crystal & space group & case & theory & remark & result \\
\hline
decomposition of chemisorbed or physisorbed CH3CH(CH2)NC(CH3)NCH(CH3)CH3 to surface-bound CH3CH(CH3)NC(CH3)NC(CH2)CH3 and H on Co/Si-terminated CoSi(100) & - & - & rev-vdW-DF2 & the barrier may be too low, as DFT didn't follow the whole path & C-H separation at the saddle point for the dissociating bond 1.51 Å; abs(ν_imag) at the TS, rigid slab 330 cm^-1; net adsorbate charge at the transition state from Bader analysis -0.96 e; ZPVE correction to the forward barrier height -0.12 eV \\
HfZrO4 & Pc & vacancy of O, polar orthorhombic phase, Hf and Zr in alternate (001) planes, charge +1, spin 1/2, on the O site with 1 Hf and 2 Zr at a mean 2.11 Å, about C1 symmetry, nucleus: O with 2 Zr at 2.11 to 2.36 Å and 2 Hf at 2.18 to 2.19 Å, 4.5 Å from the atom with the most spin & hybrid DFT (HSE06) & - & N_p↑ − N_p↓ in the atom's PAW sphere 0.015 electrons \\
Ru(0001), with a quarter layer of O in hcp hollows (2×2) & - & N atom (bonded to N, and to Ru of the surface) of intact adsorbed N2, coverage 0.99 per nm² & r2SCAN+rVV10 & - & N–N bond length 1.11 Å; adsorbate–substrate bond distance d(N–Ru) 1.99 Å; height along the surface normal, measured from the adsorbate-free slab's topmost heavy atom 0.8 Å \\
hexagonal Ti2AlN & #194 & vacancy-mediated migration of Cu, on Al's site, paired with a vacancy of Al & RPBE on r2SCAN geometries & the same calculation in r2SCAN missed its lab check & Q at fixed vacancy concentration 0.78 eV \\
inward transport of atomic oxygen at the Al3Ta (110) facet terminated by aluminum & - & 1.4 O atoms/nm², from its most stable site on the surface to that up to 2.15 Å deep & RPBE + harmonic transition-state theory on rescaled rev-vdW-DF2 geometries and vibrations & not checked against measurements & log₁₀ rate constant (s⁻¹) at 200 °C -16.2; log₁₀ rate constant (s⁻¹) at 300 °C -11.1; log₁₀ rate constant (s⁻¹) at 400 °C -7.5 \\
monoclinic Al7BN8 & #8 & Zr_B defect, an ordered alloy & DD-RSH-CAM & this method missed its lab check & most positive stable charge 1 e \\
Si0.5Ge0.5(100)-(2×1):H with one H per dimer atom & - & Ru atom (in C12H15Ru; bonded to H and 7 C, and to Si of the surface) of reacted (benzene)(1,3-cyclohexadiene)ruthenium (turned into C12H15Ru (with H from the slab, on Si)), coverage 0.82 per nm² & PBEsol ΔSCF on r2SCAN+rVV10 geometries & its lab check passed, but had no case like this; one random arrangement of the alloy; its calibration, in a metal, may not carry over; other products may be lower; less sure for a transition metal in a compound & Ru 3d5/2 binding energy (referenced to the vacuum level of the adsorbate-free surface, calibrated to one measured line) 284.55 eV \\
atomic oxygen adsorbed as a layer on Si-terminated tetragonal WSi2(112) & - & 1.24 nm² cell & RPBE//rev-vdW-DF2 & not checked against measurements; the surface itself rearranges; lies above a mixture of thinner and denser layers in rev-vdW-DF2 & adlayer formation energy per adsorbate at 7.2/nm², with gas-phase O2 as the reference state -3.04 eV; adlayer formation energy per adsorbate at 9.6/nm², with gas-phase O2 as the reference state -3.20 eV \\
wurtzite Al0.75Sc0.25N doped with Zr (6.25% of cation sites), charge-compensated by cation vacancies (2.08% of cation sites) & - & (0001) film at -2% biaxial strain, one quasi-random Al32Sc12Zr3N48 cell & DFT (r2SCAN) & the same calculation in r2SCAN+rVV10 missed its lab check & ε_xx^∞ (x ⊥ c) 5.00; ε_∞ parallel to c 5.26 \\
the aqueous equilibrium [Ru(H2O)6]³⁺ + C2H8N2 ⇌ [Ru(C2H8N2)(H2O)4]³⁺ + 2 H2O & - & ligand, in any protonation state: ethylenediamine & r2SCAN-D4/SMD//B3LYP-D4 with no outer waters & the same calculation in ωB97M-V/SMD missed its lab check; the method's mean absolute error on like measurements is 8.8 log units & binding constant expressed as log10 K at 25 °C 29.5 \\
amorphous In-Ga-Zn-O (In:Ga:Zn = 2:1:1) & - & H atom (of a hydroxyl; nearest O at 0.974 and 2.52 Å; its O has Ga at 1.93 Å (which has 4 O), Zn at 2.01 Å (5 O), In at 2.30 Å (6 O)) at interstitial H (charge -1; as a hydroxyl; nearest metals Ga at 2.3 Å, Zn at 2.5 Å, In at 2.7 Å, In at 2.8 Å and Zn at 2.8 Å) & LAK on r2SCAN geometries & such values missed their lab check, which had only other elements; a learned potential made the glass; it may ionize in a larger cell; metals trap two of the electrons, and in HSE06 such forms are almost never as stable as charge +1; includes a lasting rearrangement of the glass & C_Q(²H) 0.276 MHz; electric field gradient asymmetry parameter 0.04 \\
LaMgAg & P-62m & r2SCAN structure & DFT (r2SCAN) & - & resistivity–mean free path product for transport along a, constant-λ approximation 21.9 ×10⁻¹⁶ Ω m²; product of bulk resistivity and electron mean free path for current along c, with constant mean free path 11.0 ×10⁻¹⁶ Ω m²; resistivity-mean free path product ρλ in the constant-λ approximation (from the orientationally averaged conductivity) 16.4 ×10⁻¹⁶ Ω m² \\